crystal, symmetry, case, functional, electronic density of states near the Fermi level (within about 0.2 eV) [states/eV per atom], strain energy [meV per atom], average in-plane stress (tensile positive) [GPa]
Pd₂Cu₂InSn, "I4mm, no. 107", (110) in-plane biaxial strain of +0.8%, r²SCAN+rVV10, 0.372, 1.299, 1.617